| crystal | space group | case | method | remark | result | experiment |
|---|---|---|---|---|---|---|
| SiC | No. 187 | freestanding sheet, 3 layers | rev-vdW-DF2 | - | electron affinity 3.6 eV | SiC (α (hexagonal), P63mc): electron affinity 3.3 eV |
| In5GaSe4S2 | Cm | sheet, 1 layer | rev-vdW-DF2 | doubtful | ionization potential 6.2 eV | - |
| Li2Te | - | slab cut parallel to the (111) plane, about 11 Å thick, with Cu for the outermost Li | PBE | - | mean distance to the nearest neighbour 2.741 Å; height between the outermost atoms 7.779 Å; distance from a replaced site to the nearest atom of the rest of the film 2.665 Å | - |
| Mg2SnBr6 | No. 12 | freestanding sheet, 1 layer | revPBE+D3(BJ) | - | ionization potential 6.2 eV | - |
| A15 Nb3Ge | No. 223 | As_Ge, 1 in 8 | PBE | doubtful | density of states within about 0.4 eV of the Fermi level 0.990 states/eV per atom | - |
| L12-ordered CuPt3 | - | - | MACE-MPA-0 (machine-learned potential) | - | volume 15 Å³ per atom | - |
| MgSiN2 | - | slab cut parallel to the (110) plane, about 10 Å thick (on the ordered crystal's own axes), with Ge for the outermost Mg | HSE06@PBE | - | computed smallest direct gap 3.606 eV | - |
| (11-20) SbAs surface | No. 160 | 6.1 Å film | r2SCAN | - | mean distance to the nearest neighbour 2.563 Å; distance between the film's outermost nuclei 3.859 Å; shortest distance between two atoms 2.465 Å | - |
| (11-20) CdHgSTe surface | No. 156 | 8.7 Å film | LAK | - | ionization potential 5.7 eV | - |
| BaAg2TiS4 | I222 | (010) surface, 7.0 Å film | LDA | - | electron affinity 4.6 eV | - |
| Sn2PbS3 | P-3m1 | (10-10) surface, 3.6 Å film | PBEsol | - | ionization potential 4.4 eV | - |
| Al6C3N2 | R-3m | - | PBE | - | lattice constant a 3.275 Å; lattice constant c 40.52 Å | a = 3.248 Å |
| berndtite (SnS2) | No. 164 | freestanding sheet, 3 layers | optB88-vdW | - | ionization potential 6.8 eV | SnS2 (P-3m1): ionisation energy 6.44 eV (single crystal, 300 K, slight surface contamination, possible band bending, XPS) |
| Bi2Sb2SeTe5 | - | freestanding sheet | LDA | - | ionization potential 5.2 eV | - |
| WMoSe2Te2 | No. 156 | Bi_W, under +2.25% of biaxial strain in the (0001) plane, 1 in 4 | PBEsol | doubtful: it includes the strain energy of another functional's geometry | substitution energy 3.4 eV | - |
| Pt2Ni3 | C2/m | (001) surface, 4.2 Å film | PBE | - | net magnetic moment 0.7 μB per atom | - |
| (11-20) ordered Ge0.25Si0.75 surface | No. 156 | 7.8 Å film, hydrogen-capped | PBE0@PBE | - | electron affinity 2.6 eV | - |
| InSe | - | freestanding sheet | vdW-DF-cx | - | ionization potential 5.4 eV | - |
| Ba5SrPbSnO2 | P4/mmm | - | PBE0 | doubtful: it includes the strain energy of another functional's geometry | energy of mixing from Sr6PbSnO2 and Ba6PbSnO2 in the P4/mmm structure 4.739 meV/atom | - |
| lautite (CuAsS) | No. 62 | - | rVV10 | - | density of states within about 0.4 eV of the Fermi level 0.095 states/eV per atom | - |
| ZrGeSi | F222 | - | r2SCAN | - | volume 17 Å³ per atom | - |
| Ga2AlAs3 | No. 44 | Ga_Al^0, 30-atom cell | PBE+D3 | - | computed widest gap near the Fermi level 0.940 eV; computed gap between filled and empty levels 0.940 eV | - |
| HfZrS2Se2 | No. 156 | Br_S (next to 3 Hf), under +2.4% of biaxial strain in the (0001) plane, 1 in 8 | r2SCAN+D3(BJ)-ATM | doubtful | computed widest gap near the Fermi level 0.849 eV | - |
| ordered InP0.5As0.5 | No. 156 | V_In^0 (next to 1 As and 3 P), 36-atom cell | PBEsol | doubtful: the moment doesn't fit the electron count, so bands are partly filled on this k-mesh | net spin moment of the cell 1.325 μB; largest spin moment on one atom 0.081 μB | - |
| WHf2MoS5Se3 | No. 6 | - | SevenNet-l3i5 (machine-learned potential) | doubtful: it includes the strain energy of another functional's geometry | formation energy -1.0 eV per atom | - |
| ordered Hf0.5Ti0.5S2 | No. 164 | - | PBE+D3(BJ) | - | lattice constant a 3.493 Å; lattice constant c 11.27 Å | - |
| LiZnP | - | slab cut parallel to the (110) plane, about 8 Å thick, with Ag for the outermost Li | HSE06@PBE | - | computed smallest direct gap 1.178 eV | - |
| PdAg2 | - | slab cut parallel to the (001) plane, about 9 Å thick ({110} on the underlying cubic axes), with Cu for the outermost Ag | RPBE | - | density of states at the Fermi level 0.301 states/eV per atom | - |
| CdZn3O4 | R3m | - | MACE-MPA-0 (machine-learned potential) | - | elastic constant C44 25.05 GPa | - |
| ScNbGa2 | - | slab cut parallel to the (110) plane, about 8 Å thick | PBE | - | density of states within about 0.2 eV of the Fermi level 0.750 states/eV per atom | - |
| stannite Cu2HgSiTe4 | I-42m | neutral Cu-on-Hg antisite, 32-atom cell, from the pure elements | MS2 | doubtful: it includes the strain energy of another functional's geometry | formation energy 0.8 eV | - |
| (11-20) In2GaP3 surface | No. 156 | 4.1 Å film | PBE0@PBE | - | electron affinity 3.0 eV | - |